Calculated properties

Calculations on a neutral Se antisite on the Sn site in TiSnSe4 (space group P3m1) (24-atom supercell, elemental reference states) with optB88-vdW (remark: doubtful: it includes the strain energy of another functional's geometry) yield an energy of formation of 1.26 eV.